Sn₄Ti₆Zr [R3̄m] | r2SCAN meta-GGA | volume: 19.5 Å³/atom
inverse spinel Ga₂CuO₄ [Imma] | r2SCAN meta-GGA | effective electron mass in the b direction: 9.1 m₀ | electron mass parallel to the a-axis: 15 m₀
CoMgSr₃O₆ [C2/c] | r²SCAN+U shifted to the HSE06 gap | static refractive index n(0): 2.08 | high-frequency dielectric constant: 4.34 | optical constant n at 589 nm: 2.19 | Δn(λ → ∞): 0.070 | birefringence at a wavelength of 589 nm: 0.091 | reciprocal dispersive power: 12
Ga₄Co₄Ca₃ [I4̄3m] | r2SCAN meta-GGA | mean Ca Bader volume: 14.4 Å³ | mean Co Bader volume: 15.9 Å³ | mean Ga Bader volume: 23.4 Å³
Mn₂LaP₂ [I4/mmm] | r2SCAN meta-GGA | density of electronic states at ε_F: 0.45 per eV per atom
Cu₃Zr₅ [P4/mmm] | r2SCAN meta-GGA | stiffness coefficient c11: 180 GPa | stiffness coefficient c12: 68.4 GPa | stiffness coefficient c13: 97.9 GPa | stiffness coefficient c33: 151 GPa | stiffness coefficient c44: 58.8 GPa | stiffness coefficient c66: 34.8 GPa
NaAg2I3 [Cc] | r²SCAN+rVV10 | convex hull distance ΔE_hull: 63 meV/atom | cohesive energy of the solid: 2.58 eV/atom | density ρ: 4.61 g/cm³ | energy of formation including the spin-orbit interaction: -0.592 eV/atom
GaMgLa₆ [I4/mmm] | r2SCAN meta-GGA | d ln μ/d ln V of the magnetic moment μ: 1.65 | hydrostatic bulk modulus: 30.8 GPa
TaSc₃O₇ [C222₁] | r²SCAN shifted to the HSE06 gap | optical absorption edge at 1 μm⁻¹ (direct transitions only): 5.27 eV | theoretical absorption onset relative to the band gap: 0.18 eV | optical absorption edge at 10 μm⁻¹ (direct transitions only): 5.65 eV | α_direct at λ = 589 nm: 0.00 per μm | photovoltaic efficiency limit of a 0.5 μm film from direct optical transitions: 0.0 %
NiPd3Pt4 [C2/m] | r2SCAN meta-GGA | Ni-3d N(E_F) per eV per Ni atom: 1.63 | Pd-4d N(E_F) per eV per Pd atom: 1.16 | Pt-5d N(E_F) per eV per Pt atom: 1.11
PdSi₄P₄ [P1] | r2SCAN meta-GGA | Si–P nearest-neighbor distance: 2.22 Å | Pd–Si nearest-neighbor distance: 2.35 Å
Pd₄Ba₂SbAs₃ [P4̄m2] | r2SCAN meta-GGA | reflectance dip wavelength: 470 nm | reflectivity at the dip: 21 %
AgRa₂O₃ [Immm] | r2SCAN meta-GGA | real relative permittivity (n² − k²) at 633 nm: 4.7 | ε″(633 nm): 0.91
Cu₃Ca₅ [I4/mcm] | r2SCAN meta-GGA | resistivity × MFP, worst axis: 25.0 ×10⁻¹⁶ Ω m²
TiCuAuAl [F-43m] | r2SCAN meta-GGA | ε_2 at 3 eV excluding the intraband (Drude) term: 12 | ε_2 at 5 eV excluding the intraband (Drude) term: 14
CuFeCrO4 [P4122] | r²SCAN+U | site-resolved magnetic moment (Cu): -0.62 μ_B | site-resolved magnetic moment (Fe): 3.70 μ_B | site-resolved magnetic moment (Cr): -2.33 μ_B